DFT results

Calculations on N4 Nb1 Ti1 Zr2 (space group P6̄m2) with PET-MAD-S 1.6 (machine-learned potential) yield a Hill-averaged shear modulus G_H of 178.1 GPa, an isotropic Young's modulus in the Voigt–Reuss–Hill (VRH) scheme of 428.4 GPa, an elastic stiffness c11 of 488.1 GPa, an elastic stiffness c12 of 122.5 GPa, an elastic stiffness c13 of 92.33 GPa and an elastic stiffness c33 of 573.0 GPa.
Calculations on At1 O1 Tl3 (space group P6₃/mmc) with PET-MAD-S 1.6 (machine-learned potential) yield a Hill-averaged shear modulus G_H of 11.27 GPa, an isotropic Young's modulus in the Voigt–Reuss–Hill (VRH) scheme of 27.79 GPa, an elastic stiffness c11 of 30.29 GPa, an elastic stiffness c12 of 11.09 GPa, an elastic stiffness c13 of 6.79 GPa and an elastic stiffness c33 of 47.73 GPa.
With PET-OMAD-S (machine-learned potential), we obtain for CaYTeSe (space group R3m) a Hill-averaged shear modulus G_H of 31.11 GPa, an isotropic Young's modulus in the Voigt–Reuss–Hill (VRH) scheme of 78.59 GPa, an elastic stiffness c11 of 94.70 GPa, an elastic stiffness c12 of 24.69 GPa, an elastic stiffness c13 of 44.67 GPa and an elastic stiffness c33 of 80.05 GPa.
Calculations on Al2YBiO6 (space group Cm) with SevenNet-0 (machine-learned potential) yield a Hill-averaged shear modulus G_H of 39.59 GPa, an isotropic Young's modulus in the Voigt–Reuss–Hill (VRH) scheme of 105.5 GPa, a maximum zone-centre phonon frequency ω_max of the modelled cell of 636.8 1/cm, a Hill-averaged Poisson ratio of 0.333, a v_L (polycrystal) of 5.059 km/s and a transverse acoustic velocity v_T in polycrystalline form of 2.531 km/s.
Calculations on PtGeSb (space group P21/c) with PET-OMat-S (machine-learned potential) yield a Hill-averaged shear modulus G_H of 47.97 GPa, an isotropic Young's modulus in the Voigt–Reuss–Hill (VRH) scheme of 125.3 GPa, a Hill-averaged Poisson ratio of 0.306, a v_L (polycrystal) of 4.097 km/s, a transverse acoustic velocity v_T in polycrystalline form of 2.167 km/s and a Θ_D (elastic) of 261.0 K.
With EAM (force field), we obtain for Ti2Ta (space group P6/mmm) a Hill-averaged shear modulus G_H of 32.90 GPa, an isotropic Young's modulus in the Voigt–Reuss–Hill (VRH) scheme of 90.47 GPa, an elastic stiffness c11 of 185.0 GPa, an elastic stiffness c12 of 108.2 GPa, an elastic stiffness c13 of 60.29 GPa and an elastic stiffness c33 of 257.8 GPa.
With PET-OMat-S+D3(BJ) (machine-learned potential), we obtain for Bi1 Sb1 Sc2 Te6 (space group Pm) a Hill-averaged shear modulus G_H of 24.36 GPa, an isotropic Young's modulus in the Voigt–Reuss–Hill (VRH) scheme of 61.04 GPa and a Hill-averaged Poisson ratio of 0.253.
With PET-OMAD-S (machine-learned potential), we obtain for Ga2 Ru2 V3 (space group R3̄m) a Hill-averaged shear modulus G_H of 76.37 GPa, an isotropic Young's modulus in the Voigt–Reuss–Hill (VRH) scheme of 203.6 GPa, an elastic stiffness c11 of 323.4 GPa, an elastic stiffness c12 of 150.7 GPa, an elastic stiffness c13 of 130.8 GPa and an elastic stiffness c33 of 351.9 GPa.